Computed values

Crystal & Space group & System & Theory & Remark & Result \\
\hline
LiSrAs & P-6m2 & - & SevenNet-l3i5 (machine-learned potential) & - & bulk modulus B 41 GPa \\
rhombohedral Ag$_{3}$WO$_{3}$F$_{3}$ & R3 & - & Hartree-Fock & doubtful: it relaxed to a cell whose proportions differ from the given one's by over 8% & bulk modulus B 42 GPa \\
rhombohedral MgLa$_{2}$GeO$_{6}$ & R$\bar{3}$ & at a pressure of 10 GPa & G0W0+BSE & - & BSE refractive index at 589 nm 2.077 \\
tetragonal cobalt distannide (CoSn$_{2}$) & I4/mcm & - & DFT-PBEsol & - & near-Fermi-level density of states (DOS, window half-width ≈ 0.4 eV) 0.556 states/eV per atom; max. Γ phonon freq. (computed cell) 230.3 cm-1 \\
tetragonal LuCoBN & P4/nmm & - & hybrid DFT (HSE06) & - & second-order elastic constant C$_{33}$ 392.6 GPa; second-order elastic constant C$_{44}$ 129.6 GPa; ν$_{H}$ 0.261; polycrystalline P-wave velocity 6.214 km s⁻¹; polycrystalline transverse sound velocity 3.536 km s⁻¹; elastic-constant Debye temperature T$_{D}$ 532.1 K \\
monoclinic CsRbK$_{2}$Cl$_{4}$ & P2/m & - & DFT-PBEsol & - & G$_{VRH}$ 8.43 GPa; aggregate Young's modulus Y (VRH) 21.65 GPa; ν$_{H}$ 0.283; polycrystalline P-wave velocity 3.235 km s⁻¹; polycrystalline transverse sound velocity 1.779 km s⁻¹ \\
ZnAlB4 & P6/mmm & - & DFT (r2SCAN) & - & ρ$_{calc}$ 4.295 g/cm³; avg. NN distance r$_{NN}$ 1.965 Å; lattice parameter along the a axis 3.019 Å; length of lattice vector c 6.642 Å; mean distance d$_{avg}$ of the 12 nearest atoms from the Zn site 2.470 Å \\
trigonal Zr$_{2}$TaSiC$_{4}$ & P3m1 & - & MACE-MPA-0 (machine-learned potential) & - & ΔE$_{f}$ -0.06 eV/atom \\